[rev-vdW-DF2] reaction Ru(cyclo[CH2CHCHCHCHCH])(cymene)* → Ru(cymene)* + cyclo[CH2CHCHCHCHCH]* on Ru(0001), cymene: p-cymene (remark: this method puts whole depositions too far uphill): reaction energy relative to isolated adsorbed species, without coadsorbate interactions = -0.69 eV